Calculated properties

compound; symmetry; system; functional; result
ZrGeSSe3; Cmc2_1; -; PET-OMat-S+D3(BJ) (machine-learned potential); "G_VRH 20.45 GPa; aggregate Young's modulus Y (VRH) 50.49 GPa; isotropic Poisson ratio (VRH) 0.235"
Fe2KRbSe4; C2; Pb_Fe (site 2 of 2), 1 of 8 replaced; r2SCAN+rVV10; energy of substitution 1.50 eV